[RPBE] Ti in place of Al at the NiAl(110)/Ta(110) (bcc) coincidence interface, one solute atom per 0.70 nm², matched at 2:3 surface cells, rotated by 0°, Ta strained by 0.1% and 0.1% (remark: not checked against measurements; an idealized interface, with no sites tried inside the Ta): segregation energy from a substitutional site in bulk NiAl (negative if bound) (most stable site) = -0.10 eV
[RPBE] P on Ni sites at the coincidence-matched interface of N-terminated wurtzite AlN(000-1) with NiAl(110), one solute atom per 0.93 nm², matched at 8:11 surface cells, rotated by 12.4°, AlN strained by 3.7% and -2.7% (remark: not checked against measurements; an idealized interface, with no sites tried inside the AlN; the solute relaxes over 1 Å off that site): segregation energy from a substitutional site in bulk NiAl (negative if bound) (most stable site) = -1.94 eV
[RPBE] Sn substituting for Ni at the coincidence interface of NiAl(110) with O-terminated α-quartz SiO2(0001), one solute atom per 1.74 nm², matched at 15:8 surface cells, rotated by 30°, SiO2 strained by 2.9% and 0.8% (remark: not checked against measurements; an idealized interface, with no sites tried inside the SiO2; the partner has distorted): segregation energy from a substitutional site in bulk NiAl (negative if bound) (most stable site) = -3.96 eV
[RPBE] Mn on the Ni site at the coincidence interface between NiAl(110) and Si-terminated 3C-SiC(111), one solute atom per 1.16 nm², matched at 10:14 surface cells, rotated by 10.9°, SiC strained by 1.4% and -0.6% (remark: not checked against measurements; an idealized interface, with no sites tried inside the SiC): segregation energy from a substitutional site in bulk NiAl (negative if bound) (most stable site) = -0.86 eV
[DFT-r2SCAN] P substituting for Al at the Σ5 (210)[001] symmetric tilt grain boundary in CsCl-type NiAl, substituting for Al 1.9 Å from the boundary plane, one solute atom per 0.73 nm² (remark: not checked against measurements): segregation energy from a substitutional site in bulk NiAl (negative if bound) = -0.35 eV
[RPBE] Al-site Mn at the commensurate NiAl(110)/TaN(0001) heterointerface, with TaN in the WC structure type and Ta-terminated, one solute atom per 1.51 nm², matched at 13:20 surface cells, rotated by 16.1°, TaN strained by 1.5% and -0.6% (remark: not checked against measurements; an idealized interface, with no sites tried inside the TaN): segregation energy from a substitutional site in bulk NiAl (negative if bound) (most stable site) = -0.34 eV